Simulation summary

When SnAg<sub>2</sub>TeSe<sub>2</sub> (Cmc2<sub>1</sub>) is calculated with GW (G0W0 from HSE06), the quasiparticle residue at the top of the valence band is 0.75 and the quasiparticle residue at the bottom of the conduction band is 0.77.
When AlInCu<sub>2</sub>S<sub>4</sub> (I-4) is calculated with GW (G0W0 from r2SCAN), the quasiparticle residue at the top of the valence band is 0.71 and the quasiparticle residue at the bottom of the conduction band is 0.79.